Formula, Symmetry, Functional, Remark, "Energy of mixing ΔE_mix (reference states: Fe3Ge and Fe3Ga, both in space group P63/mmc) [meV per atom]"
Fe6GaGe, Amm2, r2SCAN, doubtful: it includes the strain energy of another functional's geometry, -2.849